r2SCAN run on Co3ZrHf2 (space group #123), (110) slab, 6.6 Å thick layer (remark: doubtful) finished: specific surface energy = 2.18 J/m²
PBEsol run on La6SbTe3S2 (space group #12), P-on-S substitution (P_S), 1-in-6 replacement finished: density of states within about 0.4 eV of the Fermi energy = 0.527 states/eV per atom
r2SCAN run on Ta3Mo2 (space group R-3m) finished: density of states within about 0.4 eV of the Fermi energy = 0.733 states/eV per atom
HISS run on MgAgSn (space group I4/mmm), neutral B interstitial, 30-atom cell finished: density of states within about 0.4 eV of the Fermi energy = 0.303 states/eV per atom
vdW-DF-cx run on Al3Ni9C (space group #123), Pb-on-Al substitution (Pb_Al) (site 1 of 2), 8.33% Pb-doped (remark: doubtful: the average over energy may be far from the value at the Fermi level itself, and can even change the other way) finished: density of states within about 0.4 eV of the Fermi energy = 0.608 states/eV per atom
r2SCAN+D3(BJ) run on TiPtS3Te (space group Cm) finished: mean atomic volume = 20.8 Å³/atom
r2SCAN run on Al3Ta5 (space group #69), Sc-on-Ta substitution (Sc_Ta) (14-fold site), 1-in-20 replacement finished: density of states within about 0.4 eV of the Fermi energy = 0.478 states/eV per atom
HSE06 run on Al2InSb3 (space group #5) finished: mean atomic volume = 31.1 Å³/atom